Computed values

| crystal | system | theory | remark | energy change on filling the oxygen vacancy from ½N$_2$ (charge 0 before and -1 after, Fermi level at the conduction band edge, negative if favourable) [eV] | energy change on filling the oxygen vacancy from ½N$_2$ (charge +2 before and -1 after, Fermi level at the conduction band edge, negative if favourable) [eV] |
|---|---|---|---|---|---|
| N_O defect in amorphous InGaZnO$_4$ | O site, original bond lengths 1.89 Å (Ga), 2.02 Å (Zn), 2.18 Å (In) | DD-PBE0 | a learned potential made the glass; not checked against measurements, and a related check on crystals missed; one site in one model | -0.99 | -1.56 |